CH₃CH₂OH* decomposition to CH₃CH₂O* and H* on the (110) face of molybdenum carrying 2.3 acetylacetonate groups per square nanometer, 1.75 nm² cell, acac: acetylacetonate by RPBE//rev-vdW-DF2 (remark: not checked against measurements; the layer has a lower arrangement that the search missed) -> ΔrE for separately adsorbed species -1.06 eV
Ge, (Fᵢ + V_{Ge}) complex, at the measured lattice, charge 0, spin 1/2, about Cs symmetry, nucleus: Ge with 3 Ge at 2.46 to 2.57 Å and 1 F at 2.82 Å, 3.75 Å from the atom with the most spin, mean of 2 alike by r2SCAN on HSE06 geometries (remark: sensitive to the k-mesh) -> ∫(ρ↑ − ρ↓) dV over the atom's Voronoi cell 0.012 electrons